| Compound | System | Functional | Remark | ω_im of He in the fixed host, lowest of three modes [cm^-1] | He vibrational frequency (host atoms fixed, middle of three modes) [cm^-1] | Frequency of the highest of three localized He vibrations with the host held fixed [cm^-1] |
|---|---|---|---|---|---|---|
| one additional He atom incorporated in an amorphous Ta4N5 matrix | in one cell, at the highest saddle of the easiest endless path, with nearby atoms Ta 1.88, N 2.10, Ta 2.11, Ta 2.28 Å away | r²SCAN | a learned potential made the glass | 346 | 616 | 986 |